Q: What does r²SCAN on r²SCAN+rVV10 geometries give for an I atom (in HfI3; bonded to Hf, and to Si of the surface; one of 2 alike) of reacted HfI4 (split into HfI3 (on Co and Si) and I (on Co and Si)) on bare CoSi2(111), ending in a Si-Co-Si trilayer (coverage 0.91 per nm²) (remark: other products may be lower)?
A: The ground-state partial charge on I from Bader analysis is -0.42 e, the Q_Bader of I (final state, incl. core-hole charge) is 0.02 e and the adsorbate's uptake of Bader electrons in response to core ionisation (overstates the charge transfer) is 0.72.